At the HSE12 level, the (001) surface of GaP (space group P42/mnm) (5.8 Å film) shows a calculated direct band gap of 1.865 eV. As measured, bulk GaP (F-43m) has a smallest direct gap of 2.76 eV (300 K). According to HISS, TiCu2Li2S4 (space group I-42m) has a calculated direct band gap of 3.268 eV and a harmonic mean of the directional hole effective masses of 0.812 m_e. According to r2SCAN meta-GGA, a two-dimensional structure of Pd2SeS3 (space group Pc) (3-layer slab) has a calculated direct band gap of 0.931 eV. At the HSE06+D3 level, InScS3 (space group Cmc2_1) shows a calculated direct band gap of 2.914 eV. At the DFT (PBEsol) level, low-cristobalite aluminum phosphate shows a calculated direct band gap of 5.536 eV. At the HSE06 hybrid DFT level, the (010) surface of Ge3O4 (space group Pbam) (20.9 Å film) shows a calculated direct band gap of 2.518 eV. According to HSE06 hybrid DFT, the (110) surface plane of AgCaF4 (space group I4_1/a) (8.1 Å thick) (remark: doubtful: the cells may differ in a second way, such as a distortion that only some of them made, so their differences needn't come from the stated change) has a calculated direct band gap of 0.858 eV. According to HISS, the (010) surface plane of Ga5P2AsSb2 (space group Imm2) (8.1 Å thick) has a calculated direct band gap of 1.422 eV. According to r2SCAN+D3(BJ), a two-dimensional structure of AlPSiS (space group P3m1) (2-layer slab) has a calculated direct band gap of 1.773 eV. At the HSE06 hybrid DFT level, the (11-20) surface plane of ScNa2O6I (space group R-3) (5.5 Å thick) shows a calculated direct band gap of 3.240 eV. According to HSE12+SOC, the (10-10) surface of PbSe (space group P63/mmc) (14.6 Å film) has a calculated direct band gap of 0.633 eV. In the lab, bulk PbSe (rocksalt, Fm-3m) shows a smallest direct gap of 0.29 eV (300 K). At the HSEsol level, the (100) surface of CaLa2ThN4 (space group I4/mmm) (10.2 Å film) shows a calculated direct band gap of 1.899 eV. At the HSE06 hybrid DFT level, the (010) surface plane of BiScSe3 (space group P2_1/m) (5.9 Å thick) shows a calculated direct band gap of 1.542 eV. According to DFT (PBEsol), NaCaP (space group F-43m) has a calculated direct band gap of 1.946 eV. According to BEEF-vdW, ZnCdS2 (space group Cm) has a calculated direct band gap of 1.547 eV. At the r2SCAN meta-GGA level, the (11-20) surface plane of BiLi2RbCl6 (space group R-3) (13.1 Å thick) (remark: doubtful: the cells may differ in a second way, such as a distortion that only some of them made, so their differences needn't come from the stated change) shows a calculated direct band gap of 3.691 eV. According to r2SCAN meta-GGA, Ca3STe2 (space group P6_3/mmc) has a calculated direct band gap of 2.779 eV. At the WC level, the (10-10) surface plane of Sn3CdSe4 (space group R-3m) (4.8 Å thick) (remark: doubtful: the cells may differ in a second way, such as a distortion that only some of them made, so their differences needn't come from the stated change) shows a calculated direct band gap of 0.611 eV. At the MS1 level, the (100) surface plane of hafnium oxide (space group Pmn2_1) (3.4 Å thick) shows a calculated direct band gap of 4.505 eV. Experimentally, bulk HfO2 (phase not stated) has a smallest direct gap of 5.9 eV. According to HSE06 hybrid DFT, the (100) surface plane of InTlF3 (space group I4/mmm) (4.3 Å thick) has a calculated direct band gap of 4.973 eV. At the HSE06 hybrid DFT level, the (100) surface plane of CdMgO2 (space group Pmmn) (9.4 Å thick) shows a calculated direct band gap of 1.607 eV. At the r2SCAN+SOC level, the (001) surface plane of ScY4As5 (space group I4/m) (8.5 Å thick) (remark: doubtful: the gap is so narrow that the bands may be crossed or inverted) shows a calculated direct band gap of 0.158 eV. At the HSE06 hybrid DFT level, CuAuF6 (space group R-3) (remark: doubtful) shows a calculated direct band gap of 0.792 eV. At the r2SCAN meta-GGA level, the (11-20) surface plane of Mg2SrF6 (space group P-31m) (5.2 Å thick) shows a calculated direct band gap of 7.167 eV.